## non-crystalline In-Zn oxide of metal composition In:Zn = 1:3, Zn atom (neighbours O at 1.93, 1.94 and 1.96 Å; H at 1.68 Å; nearest metal Zn at 2.70 Å; 1.68 Å from the defect) at interstitial H (charge -1; as H on metal; nearest metals Zn at 1.7 Å, In at 1.9 Å, Zn at 2.2 Å, In at 2.5 Å and Zn at 2.9 Å)
HSE06 on r2SCAN geometries results
remark: such values missed their lab check; a learned potential made the glass; usually not the lowest form at this charge; the sign means little, as η is near 1
zinc-67 quadrupolar coupling C_Q: 19.0 MHz
asymmetry parameter of the nuclear quadrupole interaction: 0.96

## non-crystalline In-Zn oxide of metal composition In:Zn = 1:2, Zn atom (bonded to 4 O and 1 H; to 5 O without the defect; 2.15 Å from the defect) at an O vacancy holding one H (charge +1; as H on metal; the missing O was bonded to 1 In and 3 Zn; nearest metals Zn at 1.7 Å, Zn at 2.0 Å, Zn at 2.3 Å, In at 2.8 Å and In at 3.1 Å)
LAK on r2SCAN geometries results
remark: such values missed their lab check; a learned potential made the glass; includes a lasting rearrangement of the glass
zinc-67 quadrupolar coupling C_Q: 30.2 MHz

## amorphous Ga-Zn oxide (Ga:Zn = 1:5), Zn atom (bonded to 4 O; 3.85 Å from the defect) at an O vacancy (charge 0; the missing O was bonded to 4 Zn; nearest metals Zn at 1.6 Å, Zn at 1.7 Å, Zn at 1.9 Å, Zn at 2.4 Å and Zn at 3.1 Å)
LAK on r2SCAN geometries results
remark: such values missed their lab check; a learned potential made the glass
zinc-67 quadrupolar coupling C_Q: -13.7 MHz

## amorphous mixed oxide of indium, gallium and zinc in the atomic proportions 1:1:2, Zn atom (bonded to 4 O and 1 H; to 4 O without the defect; 1.87 Å from the defect) at an O vacancy with one H 2.1 Å away (charge -1; as H on metal; the missing O was bonded to 1 Ga and 3 Zn; the metals nearest to the vacant site are Ga at 1.5 Å, Zn at 1.7 Å, Zn at 1.8 Å, Zn at 2.0 Å and Zn at 3.3 Å)
LAK on r2SCAN geometries results
remark: such values missed their lab check; a learned potential made the glass; it may ionize in a larger cell; metals trap two of the electrons, and in HSE06 such forms are almost never as stable as charge +1
zinc-67 quadrupolar coupling C_Q: -11.7 MHz

## amorphous Ga-Zn oxide (Ga:Zn = 1:1), Zn atom (bonded to 4 O; 3.15 Å from the defect) at interstitial H (charge -1; as H on metal; nearest metals Zn at 1.6 Å, Ga at 1.8 Å, Zn at 2.4 Å, Ga at 3.0 Å and Zn at 3.1 Å)
r²SCAN results
remark: such values missed their lab check; a learned potential made the glass; usually not the lowest form at this charge
zinc-67 quadrupolar coupling C_Q: 20.8 MHz
asymmetry parameter of the nuclear quadrupole interaction: 0.78

## amorphous mixed oxide of indium, gallium and zinc in the atomic proportions 2:3:1, Zn atom (bonded to 5 O; 2.74 Å from the defect) at interstitial H (charge -1; as a hydroxyl; nearest metals Ga at 2.1 Å, Ga at 2.3 Å, In at 2.4 Å, Zn at 2.7 Å and Zn at 3.2 Å)
LAK on r2SCAN geometries results
remark: such values missed their lab check; a learned potential made the glass; the structure isn't a minimum in HSE06; metals trap two of the electrons, and in HSE06 such forms are almost never as stable as charge +1
zinc-67 quadrupolar coupling C_Q: -26.7 MHz

## amorphous mixed oxide of indium, gallium and zinc in the atomic proportions 4:2:3, Zn atom (bonded to 4 O; 3.84 Å from the defect) at an O vacancy holding one H (charge -1; as H on metal; the missing O was bonded to 1 In, 1 Ga and 1 Zn; nearest metals Ga at 1.8 Å, Zn at 2.5 Å, In at 2.6 Å, Zn at 3.0 Å and In at 3.5 Å)
HSE06 on r2SCAN geometries results
remark: such values missed their lab check; a learned potential made the glass; it may ionize in a larger cell; metals trap two of the electrons, and in HSE06 such forms are almost never as stable as charge +1
zinc-67 quadrupolar coupling C_Q: 20.8 MHz

## non-crystalline Ga-Zn oxide of metal composition Ga:Zn = 1:2, Zn atom (bonded to 4 O; 3.23 Å from the defect) at an O vacancy (charge +2; the missing O was bonded to 4 Zn; nearest metals Zn at 2.4 Å, Zn at 2.5 Å, Zn at 2.7 Å, Zn at 2.8 Å and Zn at 3.2 Å)
HSE06 on r2SCAN geometries results
remark: such values missed their lab check; a learned potential made the glass
zinc-67 quadrupolar coupling C_Q: 19.1 MHz

## amorphous mixed oxide of indium, gallium and zinc in the atomic proportions 1:4:1, Zn atom (bonded to 4 O at 1.90 to 2.06 Å), defect-free, melt-quenched sample 4
r2SCAN with semicore states results
remark: such values missed their lab check; a learned potential made the glass
zinc-67 quadrupolar coupling C_Q: 22.6 MHz

## amorphous mixed oxide of indium, gallium and zinc in the atomic proportions 1:3:6, Zn atom (bonded to 4 O; 2.89 Å from the defect) at interstitial H (charge +1; as a hydroxyl; nearest metals Zn at 2.3 Å, Zn at 2.4 Å, Zn at 2.8 Å, Zn at 2.9 Å and In at 2.9 Å)
HSE06 on r2SCAN geometries results
remark: such values missed their lab check; a learned potential made the glass
zinc-67 quadrupolar coupling C_Q: -21.2 MHz

## non-crystalline In-Zn oxide of metal composition In:Zn = 1:1, Zn atom (bonded to 4 O; 3.97 Å from the defect) at an O vacancy holding one H (charge -1; as H on metal; the missing O was bonded to 1 In and 2 Zn; nearest metals Zn at 1.8 Å, In at 2.4 Å, Zn at 2.4 Å, In at 3.4 Å and Zn at 3.7 Å)
LAK on r2SCAN geometries results
remark: such values missed their lab check; a learned potential made the glass; it may ionize in a larger cell; metals trap two of the electrons, and in HSE06 such forms are almost never as stable as charge +1
zinc-67 quadrupolar coupling C_Q: -25.0 MHz

## amorphous In-Ga-Zn oxide (In:Ga:Zn = 1:2:1), Zn atom (bonded to 4 O; 3.43 Å from the defect) at interstitial H (charge -1; as a hydroxyl; nearest metals In at 2.5 Å, Zn at 2.6 Å, In at 2.7 Å, In at 2.7 Å and Zn at 2.8 Å)
r²SCAN results
remark: such values missed their lab check; a learned potential made the glass; it may ionize in a larger cell; metals trap two of the electrons, and in HSE06 such forms are almost never as stable as charge +1; includes a lasting rearrangement of the glass
zinc-67 quadrupolar coupling C_Q: 36.3 MHz
asymmetry parameter of the nuclear quadrupole interaction: 0.30